Simulation summary

Ru2ZnSi (P4/mmm), Fe substituting for Ru, 12.5% Fe by PBEsol (remark: doubtful: the cell, or its vacuum, may be too small for this result) → ⟨d⟩ from the doped site to its 13 NNs 2.678 Å